Computed values

According to DFT-r2SCAN, Cr2ScB6 [P6/mmm, No. 191] has a free-carrier plasma energy without interband screening of 3.05 eV, a lowest principal unscreened plasma frequency of 2.90 eV, a lowest volume plasmon energy Ep of 22.65 eV, a solar absorptance at zero transmittance of 47 %, a daylight transmission at 10 nm thickness of 23 % and a width of the hyperbolic region of 0.00 eV.
At the DFT-r2SCAN level, WTa3Zr2 [R-3m, No. 166] shows a free-carrier plasma energy without interband screening of 3.86 eV, a lowest volume plasmon energy Ep of 19.28 eV, a solar absorptance at zero transmittance of 39 %, a daylight transmission at 10 nm thickness of 15 %, a width of the hyperbolic region of 0.00 eV and a mean imaginary dielectric constant ε₂ due to interband transitions at wavelengths of 800 to 2500 nm of 44.
According to DFT-r2SCAN, Zr5Si3N [P63/mcm, No. 193] has a free-carrier plasma energy without interband screening of 2.67 eV, a lowest principal unscreened plasma frequency of 2.21 eV, a lowest volume plasmon energy Ep of 17.39 eV, a solar absorptance at zero transmittance of 50 %, a daylight transmission at 10 nm thickness of 24 % and a width of the hyperbolic region of 0.00 eV.
At the DFT-r2SCAN level, GaRh4Si3 [R3, No. 146] shows a free-carrier plasma energy without interband screening of 3.02 eV, a lowest volume plasmon energy Ep of 21.35 eV, a solar absorptance at zero transmittance of 54 %, a daylight transmission at 10 nm thickness of 28 %, a width of the hyperbolic region of 0.00 eV and a mean imaginary dielectric constant ε₂ due to interband transitions at wavelengths of 800 to 2500 nm of 19.
According to DFT-r2SCAN, AlRh4La2Ge3 [P-4m2, No. 115] has a free-carrier plasma energy without interband screening of 3.79 eV, a lowest principal unscreened plasma frequency of 2.51 eV, a lowest volume plasmon energy Ep of 14.75 eV, a solar absorptance at zero transmittance of 43 %, a daylight transmission at 10 nm thickness of 30 % and a width of the hyperbolic region of 0.00 eV.
According to DFT-r2SCAN, CaNiRuAs2 [I-4m2] has a free-carrier plasma energy without interband screening of 3.54 eV, a lowest principal unscreened plasma frequency of 3.14 eV, a lowest volume plasmon energy Ep of 17.94 eV, a localised surface plasmon Q factor (−ε1/ε2) for 633 nm light of 0.01, a solar absorptance at zero transmittance of 46 % and a daylight transmission at 10 nm thickness of 32 %.
According to DFT-r2SCAN, Sn4Pd15Sb [P4/mmm, No. 123] has a free-carrier plasma energy without interband screening of 2.33 eV, a lowest principal unscreened plasma frequency of 1.91 eV, a lowest volume plasmon energy Ep of 21.23 eV, a localised surface plasmon Q factor (−ε1/ε2) for 633 nm light of 0.29, a solar absorptance at zero transmittance of 35 % and a daylight transmission at 10 nm thickness of 15 %.
According to DFT-r2SCAN, SnIrBa [P21/c, No. 14] has a free-carrier plasma energy without interband screening of 1.94 eV, a lowest principal unscreened plasma frequency of 1.55 eV, a lowest volume plasmon energy Ep of 10.99 eV, a solar absorptance at zero transmittance of 54 %, a daylight transmission at 10 nm thickness of 40 % and a width of the hyperbolic region of 0.00 eV.
At the DFT-r2SCAN level, Cu2Ni2Co [P-3m1, No. 164] shows a free-carrier plasma energy without interband screening of 7.02 eV, a lowest principal unscreened plasma frequency of 6.27 eV, a localised surface plasmon Q factor (−ε1/ε2) for 633 nm light of 0.68, a solar absorptance at zero transmittance of 27 %, a daylight transmission at 10 nm thickness of 24 % and a width of the hyperbolic region of 0.00 eV.
At the DFT-r2SCAN level, Zn12Hf [I4/mmm, No. 139] shows a free-carrier plasma energy without interband screening of 5.52 eV, a lowest principal unscreened plasma frequency of 5.12 eV, a lowest volume plasmon energy Ep of 12.93 eV, a solar absorptance at zero transmittance of 37 %, a daylight transmission at 10 nm thickness of 12 % and a width of the hyperbolic region of 0.00 eV.
According to DFT-r2SCAN, PdMn4Ta5 [P4/mmm, No. 123] has a free-carrier plasma energy without interband screening of 3.30 eV, a lowest principal unscreened plasma frequency of 2.12 eV, a lowest volume plasmon energy Ep of 17.25 eV, a solar absorptance at zero transmittance of 42 %, a daylight transmission at 10 nm thickness of 14 % and a width of the hyperbolic region of 0.00 eV.
According to DFT-r2SCAN, GaZn2Pt5 [Pbam, No. 55] has a free-carrier plasma energy without interband screening of 3.87 eV, a lowest principal unscreened plasma frequency of 3.54 eV, a localised surface plasmon Q factor (−ε1/ε2) for 633 nm light of 0.49, a solar absorptance at zero transmittance of 35 %, a daylight transmission at 10 nm thickness of 18 % and a width of the hyperbolic region of 0.00 eV.
At the DFT-r2SCAN level, SnAuSc4N2 [P-6m2, No. 187] shows a free-carrier plasma energy without interband screening of 3.36 eV, a lowest principal unscreened plasma frequency of 1.29 eV, a lowest volume plasmon energy Ep of 7.01 eV, a localised surface plasmon Q factor (−ε1/ε2) for 633 nm light of 0.37, a solar absorptance at zero transmittance of 46 % and a daylight transmission at 10 nm thickness of 40 %.
According to DFT-r2SCAN, GaPt9Y3B2 [P-3m1, No. 164] has a free-carrier plasma energy without interband screening of 2.13 eV, a lowest principal unscreened plasma frequency of 1.99 eV, a solar absorptance at zero transmittance of 43 %, a daylight transmission at 10 nm thickness of 20 %, a width of the hyperbolic region of 0.00 eV and a mean imaginary dielectric constant ε₂ due to interband transitions at wavelengths of 800 to 2500 nm of 36.
According to DFT-r2SCAN, PbTl2Ca3 [Cmmm, No. 65] has a free-carrier plasma energy without interband screening of 5.36 eV, a lowest principal unscreened plasma frequency of 4.73 eV, a lowest volume plasmon energy Ep of 10.66 eV, a localised surface plasmon Q factor (−ε1/ε2) for 633 nm light of 1.7, a solar absorptance at zero transmittance of 27 % and a daylight transmission at 10 nm thickness of 49 %.
At the DFT-r2SCAN level, Ga2Ra [P6/mmm, No. 191] shows a free-carrier plasma energy without interband screening of 2.66 eV, a lowest principal unscreened plasma frequency of 2.09 eV, a lowest volume plasmon energy Ep of 9.95 eV, a solar absorptance at zero transmittance of 53 %, a daylight transmission at 10 nm thickness of 33 % and a width of the hyperbolic region of 0.00 eV.